Simulation summary

formula, space group, case, method, substitution energy [eV]
ScCoZn, "P31m, #157", "point defect Pt_{Co} (next to 6 Sc and 3 Zn), 1 in 9", PET-OMat-S (machine-learned potential), -1.83